OFR2 run on VSn2PtS8 in P2/m, -2.4% uniaxial strain along [100] finished: net moment = 0.1 μB per atom